DFT results

compound & system & theory & remark & result \\
\hline
bare Mo(110) & surface Mo atom (bonded to 10 Mo, and to C and Pt of the adsorbate; 0.1 Å above the adsorbate-free surface's top heavy atom; one of 2 alike) beside the adsorbed product of the step Pt(MeCp)Me3 → Pt(MeCp)Me2* + Me*, coverage 0.89 per nm² & PBEsol ΔSCF on r2SCAN+rVV10 geometries & its lab check passed, but had no case like this; the product may have lower forms & Mo 3d5/2 binding energy (referenced to the Fermi level, calibrated to one measured line) 227.87 eV; molybdenum 3d5/2 core-electron binding energy shift (ΔCEBE) from the same level in the substrate -0.03 eV \\
Mo(110)/a-Al$_2$O$_3$/Mo(110) stack with 6.2 extra O atoms per nm² & Mo atom (bonded to 1 O at 2.01 Å and 10 Mo at 2.62 to 3.25 Å; in the electrode's outer plane) in a stack & r2SCAN ΔSCF & atoms' shifts narrowly missed their lab check; one small model of the interface; the stack has a lower, rebuilt form & Mo 3d5/2 binding energy relative to the Fermi level, calibrated to one measured line 228.18 eV; Mo 3d chemical shift from the mean binding energy in the electrode interior 0.11 eV \\
amorphous Si$_3$N$_4$ with areal densities of 4.3 × 10¹⁴ NH$_2$/cm² and 4.3 × 10¹⁴ NH/cm² & Mo atom (bonded to 4 N, and to N of the surface) of intact adsorbed Mo(NMe2)4, coverage 0.86 per nm² & HSE06 ΔSCF on r2SCAN+rVV10 geometries & its lab check passed, but had no case like this; one small patch, and a learned potential made the glass; the surface is metastable, as it has a lower form; partly dissociated, with a bond stretched by over 18%; its calibration, in a metal, may not carry over; a bond of the surface opens; less sure for a transition metal in a compound & E$_B$(Mo 3d5/2) (adsorbate-free surface E$_{vac}$ = 0, calibrated to one experimental line) 234.09 eV \\
bare Ir(111) & Mo atom (bonded to 6 C, and to 2 Ir of the surface) of intact adsorbed Mo(CO)6, coverage 0.98 per nm² & r2SCAN ΔSCF on r2SCAN+rVV10 geometries & its lab check passed, but had no case like this; its calibration, in a metal, may not carry over; at best metastable, as a reacted form is lower; less sure for a transition metal in a compound & Mo 3d5/2 binding energy (referenced to the Fermi level, calibrated to one measured line) 227.67 eV \\
dimerized Si(100) (2×1) with a monolayer of H, one on each dimer atom & Mo atom (in C10H24MoN3; bonded to 3 N, and to Si of the surface) of the adsorbed product of the step Si-H* + Mo(NtBu)2(NMe2)2 → Si-Mo(NtBu)2(NMe2)* + HNMe2, coverage 0.85 per nm² & HSE06 ΔSCF on r2SCAN+rVV10 geometries & its lab check passed, but had no case like this; its calibration, in a metal, may not carry over; the product may have lower forms; less sure for a transition metal in a compound & E$_B$(Mo 3d5/2) (adsorbate-free surface E$_{vac}$ = 0, calibrated to one experimental line) 234.98 eV \\